Simulation summary

DFT-r2SCAN gives wurtzite AlN doped with 25% Dy on the cation sites (fully relaxed, single Al36Dy12N48 SQS) (remark: the same calculation in r2SCAN+rVV10 missed its lab check) an electronic dielectric constant in the basal plane of 5.01 and an ε_zz^∞ (z ∥ c) of 5.10.